DFT results

Q: What does r2SCAN give for a neutral Pt vacancy (5-fold site) in tetragonal AuGe₄Pt₃Sr₂ (P-4m2) (simulation box of 30 atoms)?
A: The average outward breathing displacement of the defect's nearest neighbours is -0.010 Å and the maximum change in position of a host atom is 0.282 Å.

Q: What does r2SCAN give for a neutral Se-on-Pb antisite in Li2PbGeS3Se (Cm) (32-atom cell)?
A: The average outward breathing displacement of the defect's nearest neighbours is 0.041 Å and the maximum change in position of a host atom is 0.301 Å.

Task: estimate the r2SCAN result for a neutral In vacancy in monoclinic Cs₂I₄InRb (P2/m) (simulation box of 32 atoms).
Answer: average outward breathing displacement of the defect's nearest neighbours 0.247 Å and maximum change in position of a host atom 0.377 Å

Q: What does r2SCAN give for a neutral N vacancy in Ta2CN (P-6m2) (36-atom cell)?
A: The average outward breathing displacement of the defect's nearest neighbours is 0.035 Å and the maximum change in position of a host atom is 0.038 Å.

Q: What does r2SCAN give for a neutral Sb antisite on the Y site (next to 1 Ge, 2 Sb and 3 Se) in triclinic Ge₂SbSe₃Y₆ (P-1) (simulation box of 36 atoms)?
A: The average outward breathing displacement of the defect's nearest neighbours is 0.069 Å and the maximum change in position of a host atom is 0.159 Å.

Q: What does r2SCAN give for a neutral S-on-Pd antisite in PdSnS (Pca21) (24-atom cell)?
A: The average outward breathing displacement of the defect's nearest neighbours is 0.172 Å and the maximum change in position of a host atom is 0.245 Å.

Task: estimate the r2SCAN result for a neutral Zn vacancy (site 2 of 6) in rhombohedral CdS₇Zn₆ (R3m) (simulation box of 42 atoms).
Answer: average outward breathing displacement of the defect's nearest neighbours -0.018 Å and maximum change in position of a host atom 0.092 Å

Task: estimate the r2SCAN result for a neutral Cs vacancy (next to 3 As and 9 Cs) in hexagonal AsCs₃ (P6₃cm) (simulation box of 24 atoms).
Answer: average outward breathing displacement of the defect's nearest neighbours -0.082 Å and maximum change in position of a host atom 0.656 Å